Calculated properties

compound  symmetry  system  method  remark  result
gas-phase protolysis MoH2Cp2 + (CH3)3CNH2 → MoH((CH3)3CNH)Cp2 + H2  -  -  transition-state theory with Eckart tunneling on PW6B95-D3(BJ)//ωB97X-D3(BJ)  the same calculation in ωB97M-V missed its lab check on rates  log₁₀[k∞(100 °C)/(cm³ molec⁻¹ s⁻¹)] -53.8; log₁₀[k∞(200 °C)/(cm³ molec⁻¹ s⁻¹)] -45.6; log₁₀[k∞(300 °C)/(cm³ molec⁻¹ s⁻¹)] -40.3; log₁₀[k∞(400 °C)/(cm³ molec⁻¹ s⁻¹)] -36.5
a-In-Zn-O (cation ratio In:Zn = 5:1)  -  In atom (bonded to 6 O; 3.67 Å from the defect) at an O vacancy (charge +2; the missing O was bonded to 3 In; nearest metals In at 2.3 Å, In at 2.5 Å, In at 3.2 Å, In at 3.6 Å and In at 3.7 Å)  r2SCAN  not checked against measurements; a learned potential made the glass; includes a lasting rearrangement of the glass; without the cell's charged background, about 0.2 eV higher per unit of positive charge; with the core hole its sign may differ  initial-state In 1s core-level shift (CLS) from the mean In binding energy in the defect-free film 0.24 eV; In 1s binding energy shift without final-state effects, relative to the same atom in the absence of the defect -0.03 eV
B diffusion along the Σ11 (332)[1-10] symmetric tilt grain boundary in bcc Mo  -  -  r2SCAN  this method missed its lab check  Ea along [1-10], with any defect formation energy included 2.19 eV; Ea along [11-3], with any defect formation energy included 0.93 eV; change in diffusion activation energy from bulk to boundary (direction of lowest activation energy) -0.36 eV; Qgb,min − Q_bulk + E_seg -2.73 eV
cubic scandium oxide  Ia-3, #206  Sc-site vacancy next to a Ca-on-Sc substitution, ground-state configuration along the migration path  r2SCAN  the pair may not be bound; a rival form or path lies close; not checked against measurements  relaxation volume in charge state -4 with the Fermi level at the valence band maximum 19.7 Å^3; relaxation volume at charge -4, Fermi level at the bottom of the conduction band 14.4 Å^3
monoclinic zirconia  -  Ga-on-Zr substitution next to a F-on-O substitution, charge +1, spin 1/2, on the O site with 3 Zr at a mean 2.09 Å, about C1 symmetry, nucleus: O with 3 Zr at 2.03 to 2.18 Å, 2.91 Å from the atom with the most spin  HSE06  a lower, rearranged state exists  Fermi contact hyperfine coupling a_iso of ¹⁷O -4.35 MHz; A_dip(¹⁷O) (A∥ = A_iso + 2A_dip) -4.52 MHz; electric quadrupole interaction constant eQV_zz/h of O-17 -0.99 MHz; asymmetry of the EFG tensor 0.57; Voronoi atomic spin population ρ 0.025 electrons; s-orbital spin population in the atom's PAW sphere 0.001 electrons
Ga-on-Al substitution close to the Al2O3/In0.5Ga0.5As(001) interface, In0.5Ga0.5As cation-terminated  -  2.0 Å into the amorphous Al2O3 from interface 2, the lower cation-terminated (001) face of In0.5Ga0.5As against Al2O3, at a site bonded to 4 O, Fermi level at the VBM of In0.5Ga0.5As, against α-Ga and fcc Al  r2SCAN  one site in one model; includes a wider rearrangement of the stack; not checked against measurements  E_f (q = 0) 2.57 eV
HZO  Pc, #7  O-site vacancy next to a Mg-on-Hf substitution, polar orthorhombic phase, Hf and Zr in alternate (001) planes, charge +1, spin 1/2, on the O site with 2 Hf and 1 Zr at a mean 2.11 Å, about C1 symmetry, nucleus: O with 2 Zr at 2.03 to 2.29 Å and 1 Hf at 2.11 Å, 2.55 Å from the atom with the most spin  r2SCAN on HSE06 geometries  this charge is never the stable one; in a test radical the isotropic part was over 25% off the all-electron value  Fermi contact hyperfine coupling a_iso of ¹⁷O -21.2 MHz; A_dip(¹⁷O) (A∥ = A_iso + 2A_dip) -20.0 MHz
anatase TiO2 with 4 Zn for Ti and 8 Ta for Ti in 12 formula units  -  lowest arrangement found, stress-free, space group P-1, the ideal anatase cell's axes a ≤ b  PBEsol on r2SCAN+rVV10 geometries  not checked against measurements  mean Born effective charge Z*aa of Ta 6.52 e; ⟨Z*bb⟩ of Ta 7.11 e; Born effective charge along c averaged over all Ta ions 5.93 e; mean Born effective charge Z*aa of Zn 2.76 e; ⟨Z*bb⟩ of Zn 2.47 e; Born effective charge along c averaged over all Zn ions 2.72 e
aqueous cleavage of the Si-O bond of Si-OH at a corner of the cage Si4O6, whose other corners bear H (a cluster model of SiO2) by acid hydrolysis with H3O⁺  -  3 additional explicit H₂O, etchant at 1 mol L⁻¹, associative reaction path  ωB97M-V/SMD//B3LYP-D4  this method missed its lab check; probably too high, as the hydronium must stay beside the bond  effective activation Gibbs energy at 25 °C (maximum rise above the lowest preceding minimum, reactants included) 74.4 kJ/mol; log10 k (Eyring, per bond, k in s⁻¹, 25 °C, 1 M etchant) -0.2; log_10 of the per-bond second-order Eyring rate constant (M⁻¹ s⁻¹) at 25 °C in the dilute limit -0.2
AlN(10-10) surface terminated by one NH2 per top-layer Al and one H per top-layer N  -  reaction N-H* + SiCl4 → N-SiCl3* + HCl (first ligand exchange), periodic surface cell, 0.93 nm²  rev-vdW-DF2//r2SCAN+rVV10  not checked against measurements  adsorption energy before reaction (negative if bound) -0.85 eV; reaction energy ΔE, separated reactants → separated products -0.15 eV; reaction energy ΔE, separated reactants → adsorbed products (before desorption) -0.57 eV; energy needed to release the adsorbed product into the gas phase 0.42 eV
GaSb (F-43m) with S replacing 1.56% of the Sb atoms (2.7×10²⁰ cm⁻³)  -  non-SOC calculation, ordered array of charge-neutral dopants, undoped r2SCAN+rVV10 cell parameters  r2SCAN  not checked against measurements  doping-induced valence band edge shift (aligned at the host cores) -0.039 eV; VBM spectral weight 97 %; S character of the VBM 0.4 %
luzonite Ga3AlAs4  -  Pt-on-Ga substitution, alloy with an ordered atomic arrangement  r2SCAN with HSE06 band edges  spin-orbit coupling matters here, and is left out; less sure for a partly filled d or f shell; may be too deep  (0/+1) defect level above the top of the valence band 0.34 eV; (0/+1) defect level below the bottom of the conduction band 1.33 eV; (-1/0) defect level above the top of the valence band 0.81 eV; (-1/0) defect level below the bottom of the conduction band 0.86 eV
hafnon (hafnium silicate)  -  Ti-on-Hf substitution next to an Al-on-Si substitution, charge +2, spin 3/2, about C1 symmetry, nucleus: Ti with 7 O at 1.93 to 2.30 Å, part of the defect, 4.64 Å from the atom with the most spin  r2SCAN on HSE06 geometries  transition-metal guests' couplings missed their lab check; the orbital term is left out, and may be large; in a test radical the isotropic part was over 25% off the all-electron value  axial component of the ⁴⁷Ti hyperfine tensor, (A∥ − a_iso)/2 0.06 MHz
gaseous RuH(acac)2  -  acac: acetylacetonate  ωB97M-V//ωB97X-D3(BJ)  -  lowest-energy spin multiplicity 2
zinc-blende cadmium telluride  F-43m, #216  B interstitial  G0W0 from r2SCAN + r2SCAN+rVV10 relaxation energies  a lower state may be missing; spin-orbit coupling matters here, and is left out; a charge may not be stable; not converged with the cell's size; not checked against measurements  (0/+1) defect level above the top of the valence band 1.74 eV; (-1/0) defect level above the top of the valence band 1.71 eV
bare rutile TiO2(110)  -  ordered monolayer of the phosphonic acid C6H6F9O3P (R-PO(OH)2 → RPO3H* + H*, R = 1H,1H,2H,2H-perfluorohexyl, H* on a surface anion), 2.09 molecules per nm², 2 per cell  rev-vdW-DF2  this kind of calculation missed its lab check; sensitive to the slab's thickness; such tilts were far too large  average cant angle of the tails, measured from the surface normal 65.5 degrees